{"formula": "orthorhombic Pt₃La₂Si", "sg": "Pmm2, orthorhombic", "xc": "r2SCAN", "interband contribution to ε2 at 0.5 eV": 56, "interband contribution to ε2 at 0.75 eV": 54, "interband contribution to ε2 at 1 eV": 39, "interband contribution to ε2 at 1.25 eV": 29, "interband contribution to ε2 at 1.5 eV": 20, "interband contribution to ε2 at 2 eV": 14}
{"formula": "cubic ReSmBa₂O₆", "sg": "Fm3̄m, cubic", "xc": "r2SCAN", "interband contribution to ε2 at 0.5 eV": 0.46, "interband contribution to ε2 at 0.75 eV": 0.04, "interband contribution to ε2 at 1 eV": 0.06, "interband contribution to ε2 at 1.25 eV": 5.6, "interband contribution to ε2 at 1.5 eV": 5.7, "interband contribution to ε2 at 2 eV": 0.01}
{"formula": "orthorhombic GaPdPr", "sg": "Pnma, orthorhombic", "xc": "r2SCAN", "interband contribution to ε2 at 0.5 eV": 98, "interband contribution to ε2 at 0.75 eV": 67, "interband contribution to ε2 at 1 eV": 47, "interband contribution to ε2 at 1.25 eV": 34, "interband contribution to ε2 at 1.5 eV": 20, "interband contribution to ε2 at 2 eV": 14}
{"formula": "orthorhombic SnIn₅Ca₂", "sg": "Pbam, orthorhombic", "xc": "r2SCAN", "interband contribution to ε2 at 3 eV": 5.1, "interband contribution to ε2 at 5 eV": 5.0}
{"formula": "Er3Pd8Sb4", "sg": "Fm-3m", "xc": "r2SCAN", "interband contribution to ε2 at 0.5 eV": 66, "interband contribution to ε2 at 0.75 eV": 41, "interband contribution to ε2 at 1 eV": 40, "interband contribution to ε2 at 1.25 eV": 29, "interband contribution to ε2 at 1.5 eV": 17, "interband contribution to ε2 at 2 eV": 13}
{"formula": "Au4Zn2Sn3", "sg": "C2/m", "xc": "r2SCAN", "interband contribution to ε2 at 0.5 eV": 111, "interband contribution to ε2 at 0.75 eV": 82, "interband contribution to ε2 at 1 eV": 63, "interband contribution to ε2 at 1.25 eV": 48, "interband contribution to ε2 at 1.5 eV": 41, "interband contribution to ε2 at 2 eV": 23}
{"formula": "tetragonal Ga₄Rh₂Mg", "sg": "P4₂/mnm, tetragonal", "xc": "r2SCAN", "interband contribution to ε2 at 0.5 eV": 39, "interband contribution to ε2 at 0.75 eV": 31, "interband contribution to ε2 at 1 eV": 27, "interband contribution to ε2 at 1.25 eV": 18, "interband contribution to ε2 at 1.5 eV": 18, "interband contribution to ε2 at 2 eV": 17}
{"formula": "orthorhombic Al₆Ga₂Co", "sg": "Immm, orthorhombic", "xc": "r2SCAN", "interband contribution to ε2 at 3 eV": 31, "interband contribution to ε2 at 5 eV": 6.0}